Nb5 cluster on Mo(110), lowest in energy among the heaped or upright isomers / r2SCAN+rVV10 / shortest Nb-Nb distance within the cluster 2.42 Å / shortest distance to a surface Mo atom 2.43 Å / net Bader charge on the cluster 1.07 e / net Hirshfeld spin moment on the cluster 0.0 μB / adhesion energy against the free cluster frozen in this shape (positive if bound) 18.61 eV
supported Nb_2 cluster on a graphene sheet, lowest in energy among the heaped or upright isomers / r2SCAN+rVV10 / shortest Nb-Nb distance within the cluster 2.03 Å / shortest distance to a surface C atom 2.52 Å / net Bader charge on the cluster 0.54 e / net Hirshfeld spin moment on the cluster 2.1 μB / adhesion energy against the free cluster frozen in this shape (positive if bound) 1.06 eV
a 5-atom Nb cluster on bare TaC(100), lowest flat-lying form / r2SCAN+rVV10 / shortest Nb-Nb distance within the cluster 2.56 Å / shortest distance to a surface C atom 2.03 Å / net Bader charge on the cluster 1.57 e / net Hirshfeld spin moment on the cluster 2.9 μB / adhesion energy against the free cluster frozen in this shape (positive if bound) 17.87 eV
Nb_5 cluster on monolayer WS2, lowest in energy among the heaped or upright isomers / r2SCAN+rVV10 / shortest Nb-Nb distance within the cluster 2.31 Å / shortest distance to a surface S atom 2.34 Å / net Bader charge on the cluster 2.12 e / net Hirshfeld spin moment on the cluster 0.9 μB / adhesion energy against the free cluster frozen in this shape (positive if bound) 5.04 eV